Computed values

## Ba4Mg3Ag2 (space group C2/m)
r2SCAN meta-GGA results
volume magnetization μ0M: 0.006 T
spin polarization ratio at the Fermi level: 4 %

## La2MgN (space group R3m)
r2SCAN+rVV10 results
volume magnetization μ0M: 0.082 T
spin polarization ratio at the Fermi level: 20 %

## RbKV2Br8 (space group R-3)
r2SCAN+U+rVV10 results
volume magnetization μ0M: 0.11 T

## monoclinic Sr4Ca4CuCo7O24 (space group Cm)
r2SCAN+U results
volume magnetization μ0M: 0.50 T
spin polarization ratio at the Fermi level: 21 %

## Rb3VBr6 (space group P21/c)
r2SCAN+U+rVV10 results
volume magnetization μ0M: 0.067 T

## triclinic NaPu2F8 (space group P-1)
r2SCAN meta-GGA results
volume magnetization μ0M: 0.69 T
spin polarization ratio at the Fermi level: 100 %

## TlInUCl6 (space group P-31c)
r2SCAN+U results
volume magnetization μ0M: 0.073 T

## V2MoNi (space group P4/mmm)
r2SCAN meta-GGA results
volume magnetization μ0M: 0.36 T
spin polarization ratio at the Fermi level: 27 %